compound & symmetry & system & method & remark & result \\
\hline
rhombohedral Ta$_{4}$C$_{2}$N (11$\bar{2}$0) & R$\bar{3}$m, rhombohedral & d$_{slab}$ = 4.7 Å & DFT (PBEsol) & - & workfunction 3.83 eV \\
tetragonal AgHg$_{2}$AlS$_{4}$ & I$\bar{4}$2m, tetragonal & - & PET-OMat-S (machine-learned potential) & - & formation energy per atom -0.44 eV atom⁻¹ \\
tetragonal BaSr$_{2}$AlO$_{4}$F & I4/mcm, tetragonal & calcium-on-strontium substitution (CaSr), 1-in-8 replacement & HSEsol & - & calculated largest spacing between adjacent energy levels near the Fermi level 6.208 eV; calculated gap between the highest occupied and lowest unoccupied levels 6.208 eV \\
K3NaAu2Sb2 & Pm & Hg substituting for Au, 1 in 8 & r²SCAN+rVV10+SOC & doubtful: it includes the strain energy of another functional's geometry & energy of substitution 0.64 eV \\
tetragonal IrAl$_{3}$ (1 0 0) & P4$_{2}$/mnm, tetragonal & d$_{slab}$ = 13.1 Å & DFT (PBEsol) & - & workfunction 4.41 eV \\
rhombohedral Ti$_{3}$Nb$_{2}$Al$_{2}$C$_{3}$ & R3m, rhombohedral & neutral carbon vacancy (VC) (site 1 of 3), 40-atom host supercell, chemical potentials taken from the elemental phases & DFT (PBEsol) & - & formation energy 2.40 eV \\
orthorhombic HfWSi & Pnma, orthorhombic & neutral silicon vacancy (VSi), supercell size: 24 atoms & DFT (PBEsol) & - & near-Fermi-level density of states (DOS, window half-width ≈ 0.4 eV) 0.447 states/eV per atom \\
SrMnTeO6 & P312 & - & r²SCAN+rVV10 & doubtful: it includes the strain energy of another functional's geometry & formation energy per atom -2.11 eV atom⁻¹ \\